Calculated properties

Q: What does r2SCAN give for Al$_{Hf}$ in ordered Hf$_{0.5}$Zr$_{0.5}$O$_{2}$ [Pc] (overall spin moment 2 μB when the defect charge is +1, 1 μB when it is 0) (remark: the same atoms are lower as another defect; one charge would lose its carrier to a band; such values missed their lab check)?
A: The accepting-mode phonon energy ħΩ for charge state +1, along the +1/0 configuration coordinate is 19 meV, the lattice relaxation energy in charge state 0, starting from the relaxed structure of charge state +1 is 1.12 eV, the electron–phonon coupling strength (Huang–Rhys factor) in charge state 0, from the geometry of charge state +1 is 29, the accepting-mode phonon energy ħΩ for charge state 0, along the +1/0 configuration coordinate is 32 meV and the emission FWHM at 0 K for electron capture in charge state +1 is 0.50 eV.

Q: What does HSE06 give for a Li$_{Zn}$-F$_{i}$ pair in monoclinic indium gallium zinc oxide [P2/m] (cation-ordered structure, total magnetic moment 3 μB for q = +1 and 2 μB for q = 0, metastable configuration at q = 0) (remark: the same atoms are lower as another defect; such values missed their lab check)?
A: The accepting-mode phonon energy ħΩ for charge state +1, along the +1/0 configuration coordinate is 24 meV, the lattice relaxation energy in charge state 0, starting from the relaxed structure of charge state +1 is 1.31 eV, the electron–phonon coupling strength (Huang–Rhys factor) in charge state 0, from the geometry of charge state +1 is 37, the accepting-mode phonon energy ħΩ for charge state 0, along the +1/0 configuration coordinate is 32 meV and the emission FWHM at 0 K for electron capture in charge state +1 is 0.53 eV.

Task: estimate the HSE06 result for Mg on Ti's site in anatase TiO2 [I41/amd] (net spin 1 μB at charge +1 and 0 μB at charge 0) (remark: the same atoms are lower as another defect; such values missed their lab check).
Answer: accepting-mode phonon energy ħΩ for charge state +1, along the +1/0 configuration coordinate 38 meV, lattice relaxation energy in charge state 0, starting from the relaxed structure of charge state +1 1.56 eV, electron–phonon coupling strength (Huang–Rhys factor) in charge state 0, from the geometry of charge state +1 32, accepting-mode phonon energy ħΩ for charge state 0, along the +1/0 configuration coordinate 44 meV and emission FWHM at 0 K for electron capture in charge state +1 0.64 eV

Task: estimate the HISS result for Sc$_{Al}$ in α-aluminum(III) oxide [R$\bar{3}$c] (overall spin moment 1 μB when the defect charge is +1, 0 μB when it is 0) (remark: such values missed their lab check).
Answer: accepting-mode phonon energy ħΩ for charge state +1, along the +1/0 configuration coordinate 54 meV, lattice relaxation energy in charge state 0, starting from the relaxed structure of charge state +1 1.89 eV, electron–phonon coupling strength (Huang–Rhys factor) in charge state 0, from the geometry of charge state +1 28, accepting-mode phonon energy ħΩ for charge state 0, along the +1/0 configuration coordinate 61 meV and emission FWHM at 0 K for electron capture in charge state +1 0.83 eV

Task: estimate the r2SCAN result for Mg on Si's site next to interstitial Li in α-quartz SiO2 [P3221] (net spin 1 μB at charge +2 and 2 μB at charge +1, in a metastable form at charge +1) (remark: it has rearranged away from the named sites; the same atoms are lower as another defect; a lower electronic state was found; one vibration describes it poorly; one charge would lose its carrier to a band; such values missed their lab check).
Answer: accepting-mode phonon energy ħΩ for charge state +2, along the +2/+1 configuration coordinate 49 meV, electron–phonon coupling strength (Huang–Rhys factor) in charge state +1, from the geometry of charge state +2 270, accepting-mode phonon energy ħΩ for charge state +1, along the +2/+1 configuration coordinate 14 meV and emission FWHM at 0 K for electron capture in charge state +2 1.04 eV

Q: What does DD-r²SCAN give for an In$_{Hf}$-Lu$_{Hf}$ pair in monoclinic hafnium(IV) oxide (spin state with total moment 1 μB for defect charge -1 and 0 μB for defect charge -2, metastable form of the defect at charge -2) (remark: one charge is never the lowest (negative U); the pair isn't bound at some charges; such values missed their lab check)?
A: The accepting-mode phonon energy ħΩ for charge state -1, along the -1/-2 configuration coordinate is 27 meV, the lattice relaxation energy in charge state -2, starting from the relaxed structure of charge state -1 is 1.34 eV, the electron–phonon coupling strength (Huang–Rhys factor) in charge state -2, from the geometry of charge state -1 is 40, the accepting-mode phonon energy ħΩ for charge state -2, along the -1/-2 configuration coordinate is 29 meV and the emission FWHM at 0 K for electron capture in charge state -1 is 0.54 eV.

Q: What does r2SCAN give for N on O's site next to a vacancy of O in beta-Ga2O3 [C2/m] (on the O site with 4 Ga neighbours at a mean 2.01 Å and the O site with 4 Ga neighbours at a mean 2.01 Å, net spin 1 μB at charge +2 and 0 μB at charge +1, in a metastable form at charge +2) (remark: such values missed their lab check)?
A: The accepting-mode phonon energy ħΩ for charge state +2, along the +2/+1 configuration coordinate is 29 meV, the lattice relaxation energy in charge state +1, starting from the relaxed structure of charge state +2 is 1.46 eV, the electron–phonon coupling strength (Huang–Rhys factor) in charge state +1, from the geometry of charge state +2 is 32, the accepting-mode phonon energy ħΩ for charge state +1, along the +2/+1 configuration coordinate is 41 meV and the emission FWHM at 0 K for electron capture in charge state +2 is 0.56 eV.

Task: estimate the r2SCAN result for a Li$_{Ga}$-O$_{N}$ pair in α-gallium mononitride (overall spin moment 1 μB when the defect charge is 0, 0 μB when it is -1) (remark: such values missed their lab check).
Answer: accepting-mode phonon energy ħΩ for charge state 0, along the 0/-1 configuration coordinate 26 meV, lattice relaxation energy in charge state -1, starting from the relaxed structure of charge state 0 0.50 eV, electron–phonon coupling strength (Huang–Rhys factor) in charge state -1, from the geometry of charge state 0 9.8, accepting-mode phonon energy ħΩ for charge state -1, along the 0/-1 configuration coordinate 44 meV and emission FWHM at 0 K for electron capture in charge state 0 0.44 eV

Q: What does r2SCAN give for P$_{S}$ in cubic zinc monosulfide (overall spin moment 0 μB when the defect charge is +1, 1 μB when it is 0) (remark: the spin is unsure; one charge would lose its carrier to a band; one vibration describes it poorly; such values missed their lab check)?
A: The accepting-mode phonon energy ħΩ for charge state +1, along the +1/0 configuration coordinate is 29 meV, the electron–phonon coupling strength (Huang–Rhys factor) in charge state 0, from the geometry of charge state +1 is 110 and the accepting-mode phonon energy ħΩ for charge state 0, along the +1/0 configuration coordinate is 27 meV.

Task: estimate the HISS result for Co$_{Ti}$ in tetragonal strontium titanium trioxide [I4/mcm] (spin state with total moment 3 μB for defect charge 0 and 4 μB for defect charge -1, metastable form of the defect at charge 0) (remark: depends on the cell's size; may include a distortion of the host itself; such values missed their lab check).
Answer: accepting-mode phonon energy ħΩ for charge state 0, along the 0/-1 configuration coordinate 34 meV, lattice relaxation energy in charge state -1, starting from the relaxed structure of charge state 0 1.46 eV, electron–phonon coupling strength (Huang–Rhys factor) in charge state -1, from the geometry of charge state 0 38, accepting-mode phonon energy ħΩ for charge state -1, along the 0/-1 configuration coordinate 33 meV and emission FWHM at 0 K for electron capture in charge state 0 0.59 eV

Q: What does r2SCAN give for V$_{Sb}$ in zincblende gallium(III) antimonide (overall spin moment 1 μB when the defect charge is 0, 0 μB when it is -1) (remark: one charge is never the lowest (negative U); the same atoms are lower as another defect; one vibration describes it poorly; such values missed their lab check)?
A: The accepting-mode phonon energy ħΩ for charge state 0, along the 0/-1 configuration coordinate is 7 meV, the electron–phonon coupling strength (Huang–Rhys factor) in charge state -1, from the geometry of charge state 0 is 44 and the accepting-mode phonon energy ħΩ for charge state -1, along the 0/-1 configuration coordinate is 9 meV.

Task: estimate the DD-r²SCAN result for a V$_{Ge}$-Li$_{i}$ pair in diamond-cubic germanium [Fd$\bar{3}$m] (overall spin moment 1 μB when the defect charge is -2, 0 μB when it is -3) (remark: such values missed their lab check).
Answer: accepting-mode phonon energy ħΩ for charge state -2, along the -2/-3 configuration coordinate 11 meV, lattice relaxation energy in charge state -3, starting from the relaxed structure of charge state -2 0.22 eV, electron–phonon coupling strength (Huang–Rhys factor) in charge state -3, from the geometry of charge state -2 15 and accepting-mode phonon energy ħΩ for charge state -3, along the -2/-3 configuration coordinate 15 meV

Q: What does r2SCAN give for a Ti$_{Si}$-H$_{i}$ pair in β-trisilicon tetranitride (spin state with total moment 1 μB for defect charge 0 and 0 μB for defect charge -1, metastable form of the defect at charge 0) (remark: a lower electronic state was found; one vibration describes it poorly; such values missed their lab check)?
A: The accepting-mode phonon energy ħΩ for charge state 0, along the 0/-1 configuration coordinate is 153 meV, the electron–phonon coupling strength (Huang–Rhys factor) in charge state -1, from the geometry of charge state 0 is 48 and the accepting-mode phonon energy ħΩ for charge state -1, along the 0/-1 configuration coordinate is 83 meV.

Task: estimate the DD-r²SCAN result for N on Si's site next to Zn on Si's site in diamond cubic Si [Fd-3m] (net spin 1 μB at charge 0 and 0 μB at charge -1) (remark: such values missed their lab check).
Answer: accepting-mode phonon energy ħΩ for charge state 0, along the 0/-1 configuration coordinate 11 meV, lattice relaxation energy in charge state -1, starting from the relaxed structure of charge state 0 0.17 eV, electron–phonon coupling strength (Huang–Rhys factor) in charge state -1, from the geometry of charge state 0 12, accepting-mode phonon energy ħΩ for charge state -1, along the 0/-1 configuration coordinate 14 meV and emission FWHM at 0 K for electron capture in charge state 0 0.13 eV

Q: What does r2SCAN give for Li$_{Al}$ in 2H-aluminium nitride (spin state with total moment 3 μB for defect charge +1 and 2 μB for defect charge 0, metastable form of the defect at charge 0) (remark: the spin is unsure; such values missed their lab check)?
A: The accepting-mode phonon energy ħΩ for charge state +1, along the +1/0 configuration coordinate is 42 meV, the lattice relaxation energy in charge state 0, starting from the relaxed structure of charge state +1 is 0.51 eV, the electron–phonon coupling strength (Huang–Rhys factor) in charge state 0, from the geometry of charge state +1 is 7.8 and the accepting-mode phonon energy ħΩ for charge state 0, along the +1/0 configuration coordinate is 52 meV.

Q: What does r2SCAN give for V$_{Sc}$ in bixbyite scandium sesquioxide (Sc sublattice position coordinated by 6 O atoms, mean separation 2.12 Å, total spin magnetization 0 μB (charge state +1), 1 μB (charge state 0)) (remark: the spin is unsure; may be a broken-symmetry spin state; such values missed their lab check)?
A: The accepting-mode phonon energy ħΩ for charge state +1, along the +1/0 configuration coordinate is 35 meV, the lattice relaxation energy in charge state 0, starting from the relaxed structure of charge state +1 is 0.87 eV, the electron–phonon coupling strength (Huang–Rhys factor) in charge state 0, from the geometry of charge state +1 is 16, the accepting-mode phonon energy ħΩ for charge state 0, along the +1/0 configuration coordinate is 47 meV and the emission FWHM at 0 K for electron capture in charge state +1 is 0.54 eV.

Task: estimate the DD-r²SCAN result for Sr on Zr's site in monoclinic ZrO2 [P21/c] (net spin 0 μB at charge 0 and 1 μB at charge -1, in a metastable form at charge -1) (remark: one charge is never the lowest (negative U); one vibration describes it poorly; such values missed their lab check).
Answer: accepting-mode phonon energy ħΩ for charge state 0, along the 0/-1 configuration coordinate 72 meV, electron–phonon coupling strength (Huang–Rhys factor) in charge state -1, from the geometry of charge state 0 96 and accepting-mode phonon energy ħΩ for charge state -1, along the 0/-1 configuration coordinate 40 meV